First-principles data

YScAg3 [Cmcm] by r2SCAN+D3(BJ)-ATM+SOC → volume per atom 20.5 Å^3/atom
MgPdAu6 [I4/mmm] by PET-OMat-S (machine-learned potential) → volume per atom 17.5 Å^3/atom
Mn3Pt [Pm-3m], +1% biaxial strain in the (110) plane by PET-OMat-S (machine-learned potential) → volume per atom 13.2 Å^3/atom
Cs2InBr5 [P4/mmm] by HSE06 → volume per atom 42.8 Å^3/atom
Sc3HfZr2Ru6 [Immm] by PET-OMat-S (machine-learned potential) → volume per atom 16.9 Å^3/atom
Ba2SrCa [F-43m] by rev-vdW-DF2 → volume per atom 52.5 Å^3/atom
PbHg2ZnTeS3 [Pmm2] by GGA-PBEsol → volume per atom 27.9 Å^3/atom
AgLaYAl [F-43m] by GGA-PBEsol → volume per atom 25.2 Å^3/atom